* Ta2Nb7 (space group C2/m): PET-OMAD-S (machine-learned potential) bulk modulus K 153 GPa
* RhNiSi4 (space group R-3m): GGA-PBEsol bulk modulus K 170 GPa
* ScSnTe (space group P4/nmm): PET-MAD-S 1.6 (machine-learned potential) bulk modulus K 63 GPa
* Hf2Ni2GaBi (space group I-42d): SevenNet-l3i5 (machine-learned potential) bulk modulus K 130 GPa